Computed values

Within RPBE ΔSCF on r2SCAN+rVV10 geometries, a surface Co atom (bonded to 9 Co, and to Cl and W of the adsorbate; 0.1 Å above the adsorbate-free surface's top heavy atom; one of 2 alike) beside reacted WOCl4 (split into Cl3OW (on Co) and Cl (on Co)) on pristine Co(0001) (surface coverage 1.19 nm⁻²) (remark: its lab check passed, but had no case like this; other products may be lower; about the mean of a spin-split line) is found to have a core-level Co 2p3/2 binding-energy shift (relative to the substrate's own line) of -0.25 eV. A Co atom (bonded to 4 C, and to 2 Ir of the surface) of intact adsorbed dicobalt hexacarbonyl tert-butylacetylene on pristine Ir(111) (surface coverage 0.63 nm⁻²) was studied in RPBE ΔSCF on r2SCAN+rVV10 geometries (remark: not checked against measurements; partly dissociated, with a bond stretched by over 18%; at best metastable, as a reacted form is lower; less sure for a transition metal in a compound), where its core-level Co 2p3/2 binding-energy shift (relative to Co bonded to 5 C and Co in gaseous CCTBA, after adding the adsorbate-free surface's work function) equals -2.52 eV. Within PBEsol ΔSCF on r2SCAN+rVV10 geometries, a Co atom (in C11H10Co2O5; bonded to 5 C, and to Al of the surface) of the adsorbed product of the step CCTBA → CO* + C11H10Co2O5* (CCTBA dissociates at its Co-C bond) on pristine Al(111) (surface coverage 0.91 nm⁻²) (remark: not checked against measurements; the product may have lower forms; less sure for a transition metal in a compound) is found to have a core-level Co 2p3/2 binding-energy shift (relative to Co bonded to 5 C and Co in gaseous CCTBA, after adding the adsorbate-free surface's work function) of -2.34 eV.